First-principles data

1. Si(CH₂)–O–Si dimer capped with HO on the left and H on the right (+0.5% strain): DFT-PBE energy cost of strain and steric crowding 1.05 eV per dimer, IE 4.00 eV